Simulation summary

hybrid DFT (HSE06) predicts that molecular O2 at an interstitial site in a-In-Ga-O (In:Ga atomic ratio 1:5) (at a site beside a void where it rests at charge 0 as a triplet O2 molecule, with O bonded to no metal, and O bonded to no metal) (remark: a learned potential made the glass; not checked against measurements, and a related check on crystals missed; one site in one model) has an effective correlation energy U of -0.45 eV.
hybrid DFT (HSE06) predicts that As vacancy close to the In0.5Ga0.5As(110)/Al2O3 interface (0.6 Å into the In0.5Ga0.5As from interface 1, the upper (110) face of In0.5Ga0.5As against Al2O3, at a site bonded to 1 Al + 2 Ga + 1 In) (remark: one site in one model; includes a wider rearrangement of the stack; not converged with the cell's size; this method missed its lab check) has an effective correlation energy U (charge 0) of -0.35 eV.
HISS predicts that a Ga vacancy near the interface of Al2SiO5 on GaN(0001) (3.5 Å into the GaN from interface 1, the Ga face, (0001), of GaN against Al2SiO5, at a site bonded to 4 N) (remark: one site in one model; includes a wider rearrangement of the stack; the same calculation in HSE06 missed its lab check) has an effective correlation energy U (charge 0) of -0.50 eV.
hybrid DFT (HSE06) predicts that interstitial carbon near the 4H-SiC(1-100)/SiO2 interface (1.1 Å into the amorphous SiO2 from interface 1, bonded to 1 C + 1 O at charge +2, bonded to 1 O + 2 Si at charge -2) (remark: one site in one model; includes a wider rearrangement of the stack; its rebonding leaves an atom further out short of a bond; the defect moves or rebonds away from this site; its depth differs with its charge; this method missed its lab check) has an effective correlation energy U (charge +1) of 0.66 eV and an effective correlation energy U (charge 0) of 0.93 eV.
HISS gives N vacancy in the vicinity of the a-Si3N4/a-Al2O3 interface (4.1 Å into the amorphous Si3N4 from interface 2, at a site bonded to 2 Si) (remark: one site in one model; its rebonding leaves an atom further out short of a bond; the same calculation in HSE06 missed its lab check) an effective correlation energy U (charge +1) of 2.98 eV.
TASK predicts that an In vacancy near the interface of HfO2 on In-terminated InAs(001) (0.2 Å into the InAs from interface 2, the lower cation-terminated (001) face of InAs against HfO2, at a site bonded to 2 As + 3 O) (remark: one site in one model; includes a wider rearrangement of the stack; the defect moves or rebonds away from this site; not converged with the cell's size; the same calculation in HSE06 missed its lab check) has an effective correlation energy U (charge -2) of -0.03 eV.
TASK gives a Si vacancy near the interface of HfO2/SiO2 on Si(110) (4.4 Å into the Si from interface 4, the lower (110) face of Si against SiO2, at a site bonded to 4 Si) (remark: one site in one model; a nearby site is lower; a lower state of another sort isn't counted; a broken-symmetry spin state; the same calculation in HSE06 missed its lab check) an effective correlation energy U (charge +1) of 0.46 eV, an effective correlation energy U (charge 0) of 0.65 eV and an effective correlation energy U (charge -1) of 0.35 eV.
DFT (r2SCAN) gives oxygen interstitial close to the amorphous Al2O3/amorphous InGaZn4O7 interface (0.1 Å into the amorphous Al2O3 from interface 1, bonded to 2 O at charge +2, bonded to 2 Al + 3 Zn at charge -2) (remark: one site in one model; includes a wider rearrangement of the stack; the defect moves or rebonds away from this site; not converged with the cell's size; the same calculation in HSE06 missed its lab check) an effective correlation energy U (charge -1) of 0.65 eV.
TASK gives substitutional Zn on an Si site near the amorphous SiO2/amorphous InGaZnO4 interface (1.1 Å into the amorphous SiO2 from interface 1, at a site bonded to 4 O) (remark: one site in one model; includes a wider rearrangement of the stack; involves a charge at which the stack's own anions bond to each other; not converged with the cell's size; the same calculation in HSE06 missed its lab check) an effective correlation energy U (charge +1) of 1.23 eV, an effective correlation energy U (charge 0) of -0.42 eV and an effective correlation energy U (charge -1) of 0.42 eV.
HISS gives an As vacancy near the interface of Al2O3 on As-terminated GaAs(001) (3.6 Å into the GaAs from interface 1, the upper As-terminated (001) face of GaAs against Al2O3, at a site bonded to 4 Ga) (remark: one site in one model; the defect moves or rebonds away from this site; not converged with the cell's size; the same calculation in HSE06 missed its lab check) an effective correlation energy U (charge -1) of 0.65 eV and an effective correlation energy U (charge -2) of 0.04 eV.
TASK predicts that oxygen interstitial close to the amorphous HfO2/amorphous InGaZnO4 interface (0.7 Å into the amorphous InGaZnO4 from interface 2, bonded to 1 Hf + 1 In + 1 O at charge +1, bonded to 2 Hf + 1 In at charge -2) (remark: one site in one model; the defect moves or rebonds away from this site; the same calculation in HSE06 missed its lab check) has an effective correlation energy U (charge -1) of -0.43 eV.
HISS predicts that substitutional Zn on an Hf site near the amorphous HfO2/amorphous InGa3Zn2O8 interface (0.1 Å into the amorphous InGa3Zn2O8 from interface 1, at a site bonded to 6 O) (remark: one site in one model; includes a wider rearrangement of the stack; not converged with the cell's size; its depth differs with its charge; the same calculation in HSE06 missed its lab check) has an effective correlation energy U (charge -1) of -0.13 eV.
HISS predicts that an O vacancy close to the o-Hf0.5Zr0.5O2(100)/a-Al2O3 heterointerface (3.9 Å into the amorphous Al2O3 from interface 2, at a site bonded to 3 Al) (remark: one site in one model; a nearby site is lower; a lower state of another sort isn't counted; includes a wider rearrangement of the stack; not converged with the cell's size; a lower structure may be missing; the same calculation in HSE06 missed its lab check) has an effective correlation energy U (charge +1) of -1.72 eV.
HISS gives Ga on As's site near the interface of pseudomorphic In0.5Ga0.5As on InP(001) (9.6 Å into the In0.5Ga0.5As from interface 2, at a site bonded to 2 Ga + 2 In) (remark: one site in one model; the same calculation in HSE06 missed its lab check) an effective correlation energy U (charge -1) of 0.37 eV.
hybrid DFT (HSE06) gives N_O in amorphous Ga-Zn oxide (Ga:Zn = 1:5) (mean over 5 sites with 4 Zn around the replaced O) (remark: a learned potential made the glass; not checked against measurements, and a related check on crystals missed; a single hole may be bound too weakly) an effective correlation energy U of 0.21 eV.
HSE06+D3(BJ) gives Mo_Al near the a-Al2O3/monolayer MoS2 interface (5.0 Å into the amorphous Al2O3 from interface 1, at a site bonded to 4 O) (remark: one site in one model; includes a wider rearrangement of the stack; not converged with the cell's size; this method missed its lab check) an effective correlation energy U (charge +2) of 1.25 eV.
DFT (r2SCAN) predicts that fluorine interstitial close to the amorphous HfO2/amorphous In3GaZn2O8 interface (0.6 Å into the amorphous HfO2 from interface 2, bonded to 1 Hf at charge +1, bonded to 2 Hf at charge -1) (remark: one site in one model; includes a wider rearrangement of the stack; involves a charge at which the stack's own anions bond to each other; not converged with the cell's size; the same calculation in HSE06 missed its lab check) has an effective correlation energy U (charge 0) of 0.01 eV.
HISS predicts that N vacancy close to the GaN(0001)/HfO2 interface (0.9 Å into the GaN from interface 2, the N face, (000-1), of GaN against HfO2, at a site bonded to 3 Ga + 1 Hf) (remark: one site in one model; the same calculation in HSE06 missed its lab check) has an effective correlation energy U (charge 0) of -0.26 eV, an effective correlation energy U (charge -1) of 1.23 eV and an effective correlation energy U (charge -2) of -0.48 eV.
TASK gives an As vacancy near the interface of pseudomorphic In0.5Al0.5As on In0.5Ga0.5As(001) (3.7 Å into the In0.5Ga0.5As from interface 1, at a site bonded to 2 Ga + 2 In) (remark: one site in one model; the same calculation in HSE06 missed its lab check) an effective correlation energy U (charge +2) of -0.52 eV and an effective correlation energy U (charge +1) of 1.48 eV.
HISS gives an Al vacancy near the heterointerface of Al0.25Ga0.75N grown pseudomorphically on GaN(0001) (4.2 Å into the Al0.25Ga0.75N from interface 1, the Ga face, (0001), of GaN against Al0.25Ga0.75N, at a site bonded to 4 N) (remark: one site in one model; the same calculation in HSE06 missed its lab check) an effective correlation energy U (charge -1) of 0.54 eV and an effective correlation energy U (charge -2) of 0.36 eV.
HISS gives an O vacancy near the interface of Hf0.5Zr0.5O2/SiO2 on Si(001) (2.1 Å into the amorphous SiO2 from interface 2, the first interface of SiO2 with Hf0.5Zr0.5O2, at a site bonded to 2 Si) (remark: one site in one model; includes a wider rearrangement of the stack; not converged with the cell's size; the same calculation in HSE06 missed its lab check) an effective correlation energy U (charge +1) of -0.85 eV.
hybrid DFT (HSE06) gives As at the Ga site near the GaAs(110) interface with HfO2 on top (4.9 Å into the GaAs from interface 2, the lower (110) face of GaAs against HfO2, at a site bonded to 4 As) (remark: one site in one model; this method missed its lab check) an effective correlation energy U (charge +1) of 0.37 eV, an effective correlation energy U (charge 0) of 0.94 eV and an effective correlation energy U (charge -1) of -0.65 eV.
hybrid DFT (HSE06) gives O vacancy in the vicinity of the a-SiO2/a-La2O3 interface (0.3 Å into the amorphous SiO2 from interface 1, at a site bonded to 2 La + 1 Si) (remark: one site in one model; not converged with the cell's size; this method missed its lab check) an effective correlation energy U (charge +1) of -0.60 eV.
TASK predicts that near-interfacial oxygen vacancy in the GeO2/Ge(110) system (4.4 Å into the amorphous GeO2 from interface 1, at a site bonded to 2 Ge) (remark: one site in one model; the same calculation in HSE06 missed its lab check) has an effective correlation energy U (charge +1) of -0.99 eV.
DFT (r2SCAN) predicts that a Si vacancy near the interface of SiO2 on Si(001) (model 3) (0.5 Å into the Si from interface 1, at a site bonded to 4 Si) (remark: one site in one model; includes a wider rearrangement of the stack; its rebonding leaves an atom further out short of a bond; the same calculation in HSE06 missed its lab check) has an effective correlation energy U (charge -1) of 0.02 eV.
hybrid DFT (HSE06) gives a Si vacancy near the Si3N4/Si(111) interface (7.0 Å into the Si from interface 1, at a site bonded to 4 Si) (remark: one site in one model; this method missed its lab check) an effective correlation energy U (charge +1) of 0.03 eV and an effective correlation energy U (charge 0) of 0.89 eV.
DFT (r2SCAN) predicts that substitutional N on an O site near the amorphous HfO2/amorphous InGaZn4O7 interface (1.7 Å into the amorphous HfO2 from interface 2, at a site bonded to 3 Hf) (remark: one site in one model; includes a wider rearrangement of the stack; the same calculation in HSE06 missed its lab check) has an effective correlation energy U (charge 0) of -0.48 eV.
DFT (r2SCAN) gives interstitial H near the interface of nitrided SiO2 on Si0.75Ge0.25(110) strained to Si (0.5 Å into the amorphous SiO2 from interface 1, bonded to 1 N at charge +1, bonded to 1 Si at charge -1) (remark: one site in one model; the H stays a proton, with its electrons on the stack's own atoms; the same calculation in HSE06 missed its lab check) an effective correlation energy U (charge 0) of -0.70 eV.
HISS gives interstitial O near the Al2O3/Al0.25Ga0.75N(0001) interface (3.8 Å into the amorphous Al2O3 from interface 1, the Ga face, (0001), of Al0.25Ga0.75N against Al2O3, bonded to 2 Al + 1 O at charge 0, bonded to 3 Al at charge -2) (remark: one site in one model; the same calculation in HSE06 missed its lab check) an effective correlation energy U (charge -1) of -0.61 eV.
hybrid DFT (HSE06) predicts that O vacancy in the vicinity of the a-HfO2/a-La2O3 interface (5.2 Å into the amorphous HfO2 from interface 2, at a site bonded to 3 Hf) (remark: one site in one model; includes a wider rearrangement of the stack; not converged with the cell's size; this method missed its lab check) has an effective correlation energy U (charge 0) of 0.64 eV.
HSE06 (relaxed in HSE06) predicts that an interstitial O2 molecule in amorphous Ga-Zn oxide (Ga:Zn = 1:2) (at a site beside a void where it rests at charge 0 as a triplet O2 molecule, with O bonded to no metal, and O bonded to Zn at 2.49 Å) (remark: a learned potential made the glass; not checked against measurements, and a related check on crystals missed; one site in one model) has an effective correlation energy U of 0.09 eV.
hybrid DFT (HSE06) predicts that Ga replacing Si near the interface of Si3N4 on the polar Al0.25Ga0.75N surfaces (1.9 Å into the amorphous Si3N4 from interface 1, the metal face, (0001), of Al0.25Ga0.75N against Si3N4, at a site bonded to 4 N) (remark: one site in one model; includes a wider rearrangement of the stack; involves a charge at which the stack's own anions bond to each other; the defect moves or rebonds away from this site; this method missed its lab check) has an effective correlation energy U (charge 0) of -1.07 eV.